Computed values

Formula; System; Theory; Remark; Result
C on O's site with added H near the interface of amorphous Al2O3 on β-Ga2O3(-201); 3.4 Å into the β-Ga2O3 from interface 1; r²SCAN; "one site in one model; a metastable level in HSE06; the passivant doesn't stay bonded at the defect; includes a wider rearrangement of the stack; an unsure charge correction; the same calculation in HSE06 missed its lab check"; "(+5/+4) charge transition level above the VBM of β-Ga2O3 2.16 eV; (+4/+3) charge transition level above the VBM of β-Ga2O3 0.59 eV"
oxygen vacancy (V_O) in the vicinity of the β-Ga2O3(-201)/amorphous SiO2 interface; 6.1 Å into the β-Ga2O3 from interface 1, at a site bonded to 4 Ga; HISS; "one site in one model; not converged with the cell's size; the same calculation in HSE06 missed its lab check"; (+2/0) charge transition level above the VBM of β-Ga2O3 4.00 eV